Relaxed structures from a DFT study of W on Al's site in In3AlAs4 (P-43m)

They can include metastable forms and reference structures, such as a clean host or a free molecule. Learned potentials proposed many of the starting structures, and made any amorphous part.

A periodic cell (Al5As24In18W, net moment 3 μB), relaxed in HSE06:
48
Lattice="-5.9727 -5.9727 5.9727 -5.9727 5.9727 5.9727 -5.9727 0 -11.9455" pbc="T T T"
As -10.552 -1.45 -7.36
As -7.392 1.42 -7.418
In -8.941 -2.993 -5.976
Al -5.963 0.009 -5.977
In -8.924 2.981 -5.981
As -10.524 -4.575 -4.583
As -7.401 -1.413 -4.554
As -10.515 1.454 -4.553
As -4.54 1.443 -4.544
In -14.852 0.012 -3.053
In -11.934 -3.003 -3.006
In -5.98 -2.973 -2.993
In -8.963 0.013 -2.996
In -3.004 0.003 -2.981
In -11.941 3.013 -2.992
As -16.386 -1.407 -1.497
As -10.518 -1.425 -1.442
As -4.563 -1.421 -1.424
As -13.358 1.438 -1.441
As -7.401 1.435 -1.436
As -10.504 4.556 -1.431
In -8.961 -2.971 -0.003
Al -11.935 0.01 -0.008
Al -5.988 0.007 0.008
In -8.959 2.987 -0.002
As -13.358 -1.421 1.422
As -7.403 -1.43 1.443
As -10.517 1.436 1.434
As -4.564 1.437 1.437
As -7.416 4.557 1.43
As -1.53 -1.4 1.494
In -11.939 -2.973 2.99
In -5.983 -3.005 3.005
In -14.917 0.001 2.978
In -8.956 0.012 2.993
In -3.069 0.01 3.05
In -5.978 3.011 2.986
As -13.381 1.444 4.54
As -7.4 -4.573 4.584
As -10.522 -1.409 4.551
As -7.404 1.455 4.55
In -8.981 -2.99 5.971
Al -11.96 0.011 5.976
Al -5.975 0.015 5.973
In -8.992 2.985 5.979
W -5.971 5.858 5.968
As -7.369 -1.45 7.361
As -10.527 1.422 7.416
